Simulation summary

Crystal; Symmetry; Case; Functional; E_form [eV]
W3MoSi2C6; P3m1; neutral W vacancy (site 2 of 3), 48-atom cell, from the pure elements; PBEsol; 2.71